First-principles data

1. laurionite-type Sr(OH)I, free carriers (electrons): HSE06 with spin–orbit coupling Seebeck coefficient S at T = 900 K and doping concentration 1e+18 cm⁻³ -490 μV K⁻¹, Seebeck coefficient S at T = 900 K and doping concentration 1e+19 cm⁻³ -295 μV K⁻¹, Seebeck coefficient S at T = 900 K and doping concentration 1e+20 cm⁻³ -128 μV K⁻¹
2. Ag₂InBS₄ (space group I-4), p-type carriers: r2SCAN with spin–orbit coupling Seebeck coefficient S at T = 900 K and doping concentration 1e+18 cm⁻³ 766 μV K⁻¹, Seebeck coefficient S at T = 900 K and doping concentration 1e+19 cm⁻³ 568 μV K⁻¹, Seebeck coefficient S at T = 900 K and doping concentration 1e+20 cm⁻³ 371 μV K⁻¹, Seebeck coefficient S at T = 900 K and doping concentration 1e+21 cm⁻³ 183 μV K⁻¹
3. La₂Zn₆Ge₃ (space group P-62m), free carriers (electrons): HSE06 with spin–orbit coupling Seebeck coefficient S at T = 900 K and doping concentration 1e+18 cm⁻³ -35 μV K⁻¹, Seebeck coefficient S at T = 900 K and doping concentration 1e+19 cm⁻³ -36 μV K⁻¹, Seebeck coefficient S at T = 900 K and doping concentration 1e+20 cm⁻³ -42 μV K⁻¹, Seebeck coefficient S at T = 900 K and doping concentration 1e+21 cm⁻³ -48 μV K⁻¹
4. Cd₂UO₅ (space group C2/c), p-type carriers: r2SCAN with spin–orbit coupling Seebeck coefficient S at T = 900 K and doping concentration 1e+18 cm⁻³ 781 μV K⁻¹, Seebeck coefficient S at T = 900 K and doping concentration 1e+19 cm⁻³ 583 μV K⁻¹, Seebeck coefficient S at T = 900 K and doping concentration 1e+20 cm⁻³ 384 μV K⁻¹, Seebeck coefficient S at T = 900 K and doping concentration 1e+21 cm⁻³ 187 μV K⁻¹
5. PbNb₃S₆ (space group P6₃/mcm), free carriers (electrons): HSE06 with spin–orbit coupling Seebeck coefficient S at T = 900 K and doping concentration 1e+18 cm⁻³ 34 μV K⁻¹, Seebeck coefficient S at T = 900 K and doping concentration 1e+19 cm⁻³ 34 μV K⁻¹, Seebeck coefficient S at T = 900 K and doping concentration 1e+20 cm⁻³ 35 μV K⁻¹, Seebeck coefficient S at T = 900 K and doping concentration 1e+21 cm⁻³ 45 μV K⁻¹
6. α-Ca(BH₄)₂ (space group Fddd), p-type carriers: r2SCAN with spin–orbit coupling Seebeck coefficient S at T = 900 K and doping concentration 1e+18 cm⁻³ 787 μV K⁻¹, Seebeck coefficient S at T = 900 K and doping concentration 1e+19 cm⁻³ 589 μV K⁻¹, Seebeck coefficient S at T = 900 K and doping concentration 1e+20 cm⁻³ 391 μV K⁻¹, Seebeck coefficient S at T = 900 K and doping concentration 1e+21 cm⁻³ 202 μV K⁻¹
7. Cu₆TaVS₈ (space group P-4m2), free carriers (electrons): HSE06 with spin–orbit coupling Seebeck coefficient S at T = 900 K and doping concentration 1e+18 cm⁻³ -745 μV K⁻¹, Seebeck coefficient S at T = 900 K and doping concentration 1e+19 cm⁻³ -547 μV K⁻¹, Seebeck coefficient S at T = 900 K and doping concentration 1e+20 cm⁻³ -350 μV K⁻¹, Seebeck coefficient S at T = 900 K and doping concentration 1e+21 cm⁻³ -165 μV K⁻¹
8. SnSiSe₄ (space group P-42c), p-type carriers: r2SCAN with spin–orbit coupling (remark: The undoped crystal's own electrons and holes change the coefficient by 10 μV/K or more up to 10¹⁸ per cm³ at 600 K and up to 10¹⁹ at 900 K, and the second set's often at heavier doping and lower temperature too. Those values, of which some even have their sign reversed, hang on the gap, and on giving electrons and holes the same relaxation time. r2SCAN usually makes a gap too narrow. HSE06 gives these bands a gap of 1.21 eV) Seebeck coefficient S at T = 900 K and doping concentration 1e+18 cm⁻³ -323 μV K⁻¹, Seebeck coefficient S at T = 900 K and doping concentration 1e+19 cm⁻³ 320 μV K⁻¹, Seebeck coefficient S at T = 900 K and doping concentration 1e+20 cm⁻³ 380 μV K⁻¹, Seebeck coefficient S at T = 900 K and doping concentration 1e+21 cm⁻³ 184 μV K⁻¹
9. Ag₂HfF₆ (space group P-62m), free carriers (electrons): HSE06 with spin–orbit coupling Seebeck coefficient S at T = 900 K and doping concentration 1e+18 cm⁻³ -561 μV K⁻¹, Seebeck coefficient S at T = 900 K and doping concentration 1e+19 cm⁻³ -364 μV K⁻¹, Seebeck coefficient S at T = 900 K and doping concentration 1e+20 cm⁻³ -177 μV K⁻¹
10. xenotime TbPO₄, free carriers (electrons): HSE06 Seebeck coefficient S at T = 900 K and doping concentration 1e+18 cm⁻³ -808 μV K⁻¹, Seebeck coefficient S at T = 900 K and doping concentration 1e+19 cm⁻³ -610 μV K⁻¹, Seebeck coefficient S at T = 900 K and doping concentration 1e+20 cm⁻³ -412 μV K⁻¹, Seebeck coefficient S at T = 900 K and doping concentration 1e+21 cm⁻³ -219 μV K⁻¹
11. ScInSnF₆ (space group P3m1), free carriers (electrons): r2SCAN with spin–orbit coupling Seebeck coefficient S at T = 900 K and doping concentration 1e+18 cm⁻³ -733 μV K⁻¹, Seebeck coefficient S at T = 900 K and doping concentration 1e+19 cm⁻³ -535 μV K⁻¹, Seebeck coefficient S at T = 900 K and doping concentration 1e+20 cm⁻³ -341 μV K⁻¹, Seebeck coefficient S at T = 900 K and doping concentration 1e+21 cm⁻³ -166 μV K⁻¹
12. rock-salt YN, free carriers (electrons): HSE06 with spin–orbit coupling Seebeck coefficient S at T = 900 K and doping concentration 1e+18 cm⁻³ -577 μV K⁻¹, Seebeck coefficient S at T = 900 K and doping concentration 1e+19 cm⁻³ -389 μV K⁻¹, Seebeck coefficient S at T = 900 K and doping concentration 1e+20 cm⁻³ -201 μV K⁻¹, Seebeck coefficient S at T = 900 K and doping concentration 1e+21 cm⁻³ -65 μV K⁻¹